Calculated properties

1. AsGa8P6Sb [Amm2], point defect V_{P}^{0} (site 2 of 3), pure-element reservoirs, 32-atom supercell: PET-OMAD-S+D3(BJ) (machine-learned potential) defect formation energy 3.40 eV
2. CdHg3Te7Zn3 [R3m], point defect V_{Te}^{0} (site 2 of 7), pure-element reservoirs, 42-atom supercell: r²SCAN+SOC (remark: doubtful: it includes the strain energy of another functional's geometry) defect formation energy 1.94 eV
3. LaMg9Rh3 [P-1], point defect V_{Mg}^{0} (next to 1 La, 6 Mg and 3 Rh), pure-element reservoirs, 26-atom supercell: PBEsol defect formation energy 0.87 eV
4. AuPd2Te6 [P-31m], point defect V_{Te}^{0}, pure-element reservoirs, 27-atom supercell: LDA (remark: doubtful: it includes the strain energy of another functional's geometry) defect formation energy 2.13 eV
5. C7Si6Sn [R3], point defect C_{i}^{0}, pure-element reservoirs, 28-atom supercell: PBEsol defect formation energy 5.58 eV
6. NiS6Ta3 [P6322], point defect Ni_{S}^{0}, pure-element reservoirs, 40-atom supercell: SevenNet-0 (machine-learned potential) defect formation energy 2.33 eV
7. RaS3Sr2 [P-3m1], point defect Sr_{Ra}^{0}, pure-element reservoirs, 24-atom supercell: PBEsol defect formation energy -0.35 eV
8. LaYCo2 [Amm2], neutral Co interstitial, 28-atom cell, from the pure elements: optPBE-vdW (remark: doubtful: it includes the strain energy of another functional's geometry) defect formation energy 1.57 eV
9. As5La8P [I-4], point defect V_{As}^{0} (site 2 of 2), pure-element reservoirs, 28-atom supercell: LAK (remark: doubtful: it includes the strain energy of another functional's geometry) defect formation energy 3.85 eV
10. AlCaF6 [Fm-3m], point defect V_{Al}^{0}, pure-element reservoirs, 32-atom supercell: PBEsol defect formation energy 19.19 eV
11. Al12Ga3Zn [P4/mmm], point defect N_{i}^{0}, pure-element reservoirs, 32-atom supercell: SevenNet-0 (machine-learned potential) defect formation energy -0.65 eV
12. C6Cs2FeN6Ni [Fm-3m], point defect V_{Cs}^{0}, pure-element reservoirs, 32-atom supercell: r²SCAN+rVV10 defect formation energy 4.80 eV
13. Al6TiW [C2/m], point defect N_{i}^{0}, pure-element reservoirs, 24-atom supercell: LAK (remark: doubtful: it includes the strain energy of another functional's geometry) defect formation energy 0.45 eV
14. La2Ni2GeSi [P4mm], neutral Ni vacancy, 24-atom cell, from the pure elements: PET-OMat-S (machine-learned potential) defect formation energy 1.17 eV
15. Tl2MnSnTe4 [I-42m], neutral Te-on-Sn antisite, 32-atom cell, from the pure elements: r²SCAN (remark: not the ground state) defect formation energy 1.69 eV
16. Al7AsP6 [Imm2], point defect V_{Al}^{0} (site 2 of 4), pure-element reservoirs, 28-atom supercell: SCAN+rVV10 (remark: doubtful: it includes the strain energy of another functional's geometry) defect formation energy 5.57 eV
17. NaSrTa2O6 [Cmmm], neutral Ta vacancy, 30-atom cell, from the pure elements: HSE06 (remark: doubtful: it includes the strain energy of another functional's geometry) defect formation energy 9.87 eV
18. B3P2As [Pmm2], neutral As-on-B antisite (site 3 of 4), 24-atom cell, from the pure elements: PBEsol (remark: doubtful) defect formation energy 3.78 eV
19. Al9Cu2Pt4 [P3m1], point defect V_{Pt}^{0} (site 3 of 4), pure-element reservoirs, 45-atom supercell: r²SCAN defect formation energy 3.36 eV
20. Mg2PbSnS4 [P2/m], neutral Sn interstitial, 32-atom cell, from the pure elements: PBEsol defect formation energy 2.84 eV
21. Cs2H6MnNa [P-3m1], point defect V_{Na}^{0}, pure-element reservoirs, 60-atom supercell: PBEsol defect formation energy 0.97 eV
22. Mg2CoWO6 [R3], neutral Li interstitial, 40-atom cell, from the pure elements: HSE06 defect formation energy 0.04 eV
23. Al3C3Dy [P63/mmc], point defect V_{C}^{0} (5-fold site), pure-element reservoirs, 42-atom supercell: r²SCAN (remark: doubtful: it includes the strain energy of another functional's geometry) defect formation energy 1.78 eV
24. Mg5Au6Ga [C2/m], neutral Au vacancy (next to 6 Au, 2 Ga and 6 Mg), 24-atom cell, from the pure elements: r²SCAN+rVV10 (remark: doubtful: it includes the strain energy of another functional's geometry) defect formation energy 0.87 eV